{"formula": "PtRhTe2", "sg": "R3m", "xc": "r²SCAN+rVV10", "density [g/cm³]": 10.21, "energy above competing phases [meV/atom]": 117, "cohesive energy [eV/atom]": 4.51, "states at Fermi level [per eV per atom]": 0.54}
{"formula": "Heusler Ru2MnSi", "xc": "r²SCAN", "density [g/cm³]": 9.30, "cohesive energy [eV/atom]": 5.69, "states at Fermi level [per eV per atom]": 0.49}
{"formula": "Na3MnScO3F2", "sg": "P3m1", "xc": "r²SCAN+U", "density [g/cm³]": 3.51, "energy above competing phases [meV/atom]": 12}
{"formula": "BaLu2ZnO5", "sg": "I4/mcm", "xc": "r²SCAN", "density [g/cm³]": 8.95, "cohesive energy [eV/atom]": 6.03}
{"formula": "Cr2O3", "sg": "R-3c", "xc": "r²SCAN", "density [g/cm³]": 5.24, "energy above competing phases [meV/atom]": -170, "cohesive energy [eV/atom]": 5.53, "experiment": "density = 5.21 g/cm³ (eskolaite, 298 K), cohesive energy = 5.56 eV per atom"}
{"formula": "TiV3", "sg": "P4/mmm", "xc": "GGA-PBE", "density [g/cm³]": 5.79, "energy above competing phases [meV/atom]": 81, "cohesive energy [eV/atom]": 5.28, "states at Fermi level [per eV per atom]": 1.89}
{"formula": "CsRhPd4As3", "sg": "Cmcm", "xc": "r²SCAN", "density [g/cm³]": 8.48, "cohesive energy [eV/atom]": 3.90, "states at Fermi level [per eV per atom]": 0.481}
{"formula": "La3Mn2As2F7", "sg": "Imm2", "xc": "GGA-PBE", "density [g/cm³]": 5.21, "energy above competing phases [meV/atom]": 92, "cohesive energy [eV/atom]": 5.33}
{"formula": "Li2AuSn2", "sg": "I41/amd", "xc": "r²SCAN", "density [g/cm³]": 7.18, "energy above competing phases [meV/atom]": -32, "cohesive energy [eV/atom]": 3.09, "states at Fermi level [per eV per atom]": 0.27}
{"formula": "CsCrBr2Cl", "sg": "P3121", "xc": "r²SCAN", "density [g/cm³]": 4.39, "energy above competing phases [meV/atom]": 21, "cohesive energy [eV/atom]": 3.19, "states at Fermi level [per eV per atom]": 0.18}
{"formula": "Cs3AgAu2Sb2", "sg": "C2/m", "xc": "r²SCAN+rVV10", "density [g/cm³]": 6.62, "energy above competing phases [meV/atom]": -5, "cohesive energy [eV/atom]": 2.86}
{"formula": "Hf2IrGe", "sg": "Amm2", "xc": "r²SCAN", "density [g/cm³]": 14.02, "energy above competing phases [meV/atom]": 16, "cohesive energy [eV/atom]": 6.81, "states at Fermi level [per eV per atom]": 0.39}
{"formula": "C2N4TeS", "sg": "Pc", "xc": "r²SCAN+D4", "density [g/cm³]": 2.96, "energy above competing phases [meV/atom]": 471}
{"formula": "K3Sb7", "sg": "P63mc", "xc": "r²SCAN", "density [g/cm³]": 3.00, "energy above competing phases [meV/atom]": 33, "cohesive energy [eV/atom]": 2.37}
{"formula": "tetragonal ZrAl3", "xc": "r²SCAN", "density [g/cm³]": 4.15, "energy above competing phases [meV/atom]": -70, "cohesive energy [eV/atom]": 4.64, "states at Fermi level [per eV per atom]": 0.24, "experiment": "density = 4.1 g/cm³ (tetragonal)"}
{"formula": "B2 YAl", "xc": "r²SCAN", "density [g/cm³]": 4.12, "energy above competing phases [meV/atom]": 41, "cohesive energy [eV/atom]": 4.29, "states at Fermi level [per eV per atom]": 0.32, "experiment": "YAl (Cmcm): density = 3.921 g/cm³ (X-ray density)"}